Ta4ZnSi (space group P4/mcc, no. 124) by r²SCAN => mean Bader basin volume V_Bader of Ta 16.6 Å³, mean Bader basin volume V_Bader of Zn 15.0 Å³, mean Bader basin volume V_Bader of Si 16.1 Å³
Ni8Ge2P (space group Immm, no. 71) by r²SCAN => mean Bader basin volume V_Bader of Ni 10.8 Å³, mean Bader basin volume V_Bader of Ge 12.8 Å³, mean Bader basin volume V_Bader of P 12.2 Å³
Rh6Ga5Ge (space group Cmmm, no. 65) by r²SCAN => mean Bader basin volume V_Bader of Rh 16.1 Å³, mean Bader basin volume V_Bader of Ga 11.0 Å³, mean Bader basin volume V_Bader of Ge 12.3 Å³
Cs2HgCdBr6 (space group P21/c, no. 14) by r2SCAN+rVV10 => mean Bader basin volume V_Bader of Cs 39.2 Å³, mean Bader basin volume V_Bader of Hg 20.6 Å³, mean Bader basin volume V_Bader of Cd 16.8 Å³, mean Bader basin volume V_Bader of Br 37.0 Å³
NdIr2B2 (space group Fddd) by r²SCAN => mean Bader basin volume V_Bader of Nd 18.6 Å³, mean Bader basin volume V_Bader of Ir 19.7 Å³, mean Bader basin volume V_Bader of B 8.5 Å³
Ba5Bi2O2 (space group C2/m, no. 12) by r2SCAN+rVV10 => mean Bader basin volume V_Bader of Ba 29.9 Å³, mean Bader basin volume V_Bader of Bi 61.7 Å³, mean Bader basin volume V_Bader of O 17.4 Å³
Ba2AuIn12 (space group P4/nbm, no. 125) by r²SCAN => mean Bader basin volume V_Bader of Ba 29.4 Å³, mean Bader basin volume V_Bader of Au 26.7 Å³, mean Bader basin volume V_Bader of In 28.4 Å³
CsAgSnCl6 (space group P312, no. 149) by r2SCAN+rVV10 => mean Bader basin volume V_Bader of Cs 38.8 Å³, mean Bader basin volume V_Bader of Ag 19.7 Å³, mean Bader basin volume V_Bader of Sn 12.5 Å³, mean Bader basin volume V_Bader of Cl 32.3 Å³
La7Sn (space group Fm-3m) by r²SCAN => mean Bader basin volume V_Bader of La 32.4 Å³, mean Bader basin volume V_Bader of Sn 43.7 Å³
La8Ge3AsTe4 (space group R-3m) by r2SCAN+rVV10 => mean Bader basin volume V_Bader of La 24.2 Å³, mean Bader basin volume V_Bader of Ge 37.6 Å³, mean Bader basin volume V_Bader of As 36.7 Å³, mean Bader basin volume V_Bader of Te 43.3 Å³
Zr6IrGa2 (space group P-62m, no. 189) by r²SCAN => mean Bader basin volume V_Bader of Zr 17.9 Å³, mean Bader basin volume V_Bader of Ir 27.4 Å³, mean Bader basin volume V_Bader of Ga 25.0 Å³
Sc4AsP2 (space group Cmcm) by r²SCAN => mean Bader basin volume V_Bader of Sc 12.5 Å³, mean Bader basin volume V_Bader of As 33.4 Å³, mean Bader basin volume V_Bader of P 28.8 Å³
CsBa2Fe2F11 (space group I4/mmm) by r2SCAN+U => mean Bader basin volume V_Bader of Cs 36.9 Å³, mean Bader basin volume V_Bader of Ba 22.9 Å³, mean Bader basin volume V_Bader of Fe 7.2 Å³, mean Bader basin volume V_Bader of F 15.2 Å³
Sr4Pd2Ag3 (space group C2/m, no. 12) by r²SCAN => mean Bader basin volume V_Bader of Sr 24.6 Å³, mean Bader basin volume V_Bader of Pd 29.5 Å³, mean Bader basin volume V_Bader of Ag 32.8 Å³
Hf5FeCo4 (space group P4/mmm, no. 123) by r²SCAN => mean Bader basin volume V_Bader of Hf 14.1 Å³, mean Bader basin volume V_Bader of Fe 17.4 Å³, mean Bader basin volume V_Bader of Co 17.7 Å³
Ba2CuGaS4 (space group P21/m, no. 11) by r²SCAN => mean Bader basin volume V_Bader of Ba 26.0 Å³, mean Bader basin volume V_Bader of Cu 14.7 Å³, mean Bader basin volume V_Bader of Ga 12.6 Å³, mean Bader basin volume V_Bader of S 28.9 Å³
RhPt6Cu2 (space group P42/mnm, no. 136) by r²SCAN => mean Bader basin volume V_Bader of Rh 13.7 Å³, mean Bader basin volume V_Bader of Pt 15.9 Å³, mean Bader basin volume V_Bader of Cu 10.0 Å³
Y3AuAl2 (space group P4/mmm, no. 123) by r²SCAN => mean Bader basin volume V_Bader of Y 17.0 Å³, mean Bader basin volume V_Bader of Au 30.0 Å³, mean Bader basin volume V_Bader of Al 29.9 Å³
MgAgGa (space group I4mm) by r²SCAN => mean Bader basin volume V_Bader of Mg 6.2 Å³, mean Bader basin volume V_Bader of Ag 24.4 Å³, mean Bader basin volume V_Bader of Ga 22.6 Å³
W2RhPt6 (space group C2/m, no. 12) by r²SCAN => mean Bader basin volume V_Bader of W 13.0 Å³, mean Bader basin volume V_Bader of Rh 14.3 Å³, mean Bader basin volume V_Bader of Pt 15.9 Å³
CaNiPdAs2 (space group I-4m2) by r²SCAN => mean Bader basin volume V_Bader of Ca 13.6 Å³, mean Bader basin volume V_Bader of Ni 14.2 Å³, mean Bader basin volume V_Bader of Pd 18.8 Å³, mean Bader basin volume V_Bader of As 21.0 Å³
Ni14GeSb (space group P4/mmm, no. 123) by r²SCAN => mean Bader basin volume V_Bader of Ni 10.8 Å³, mean Bader basin volume V_Bader of Ge 13.0 Å³, mean Bader basin volume V_Bader of Sb 15.4 Å³
PbGe(PO4)2 (space group C2/m, no. 12) by r²SCAN => mean Bader basin volume V_Bader of Pb 21.7 Å³, mean Bader basin volume V_Bader of Ge 5.7 Å³, mean Bader basin volume V_Bader of P 2.8 Å³, mean Bader basin volume V_Bader of O 14.4 Å³
ScMgGa2 (space group P4/mmm, no. 123) by r²SCAN => mean Bader basin volume V_Bader of Sc 12.2 Å³, mean Bader basin volume V_Bader of Mg 6.5 Å³, mean Bader basin volume V_Bader of Ga 26.5 Å³
CaYRu2Si4 (space group Pm, no. 6) by r²SCAN => mean Bader basin volume V_Bader of Ca 13.2 Å³, mean Bader basin volume V_Bader of Y 15.8 Å³, mean Bader basin volume V_Bader of Ru 21.3 Å³, mean Bader basin volume V_Bader of Si 17.8 Å³
SiTeSe (space group C2/m, no. 12) by r2SCAN+rVV10 => mean Bader basin volume V_Bader of Si 12.5 Å³, mean Bader basin volume V_Bader of Te 41.6 Å³, mean Bader basin volume V_Bader of Se 34.3 Å³
CsAcTiS4 (space group P21/m, no. 11) by r2SCAN+rVV10 => mean Bader basin volume V_Bader of Cs 39.2 Å³, mean Bader basin volume V_Bader of Ac 24.7 Å³, mean Bader basin volume V_Bader of Ti 9.9 Å³, mean Bader basin volume V_Bader of S 34.6 Å³
Y2MgIr3Ga4 (space group P-4m2, no. 115) by r²SCAN => mean Bader basin volume V_Bader of Y 15.4 Å³, mean Bader basin volume V_Bader of Mg 5.7 Å³, mean Bader basin volume V_Bader of Ir 26.7 Å³, mean Bader basin volume V_Bader of Ga 16.5 Å³
tin(II) metaphosphate (space group C2221, no. 20) by r²SCAN => mean Bader basin volume V_Bader of Sn 26.1 Å³, mean Bader basin volume V_Bader of P 2.9 Å³, mean Bader basin volume V_Bader of O 17.1 Å³
Cu3FeS4 (space group P-43m) by r²SCAN => mean Bader basin volume V_Bader of Cu 12.9 Å³, mean Bader basin volume V_Bader of Fe 10.1 Å³, mean Bader basin volume V_Bader of S 25.6 Å³
Ba3WN3 (space group P63/m) by r2SCAN+rVV10 => mean Bader basin volume V_Bader of Ba 29.1 Å³, mean Bader basin volume V_Bader of W 21.3 Å³, mean Bader basin volume V_Bader of N 18.4 Å³
CePrH2Cl4 (space group P-6m2) by r2SCAN+rVV10 => mean Bader basin volume V_Bader of Ce 18.7 Å³, mean Bader basin volume V_Bader of Pr 18.3 Å³, mean Bader basin volume V_Bader of H 7.9 Å³, mean Bader basin volume V_Bader of Cl 30.4 Å³